Fe2TiO5 (Cmcm) (at 300 K) was studied in r2SCAN+U, where its phononic part of the thermal conductivity for heat flow along the crystallographic a axis equals 9.0 W/mK, its κ_lat (b axis) equals 8.1 W/mK and its lattice thermal conductivity κ_l in the c direction equals 11 W/mK.